First-principles data

In8P4As3Sb in Cm, No. 8, Hg substitutional on In (site 7 of 8), 1/16 substitution by DFT-LDA (remark: doubtful: it includes the strain energy of another functional's geometry) -> energy of substitution 0.77 eV
Sr2PdAg3Ga4 in P-4m2, No. 115 by PBEsol+DMFT -> highest long-lived on-site d-electron moment in the paramagnetic (PM) phase 0.006 μB, largest instantaneous d-shell magnetic moment 0.667 μB, m*/m_band 1.002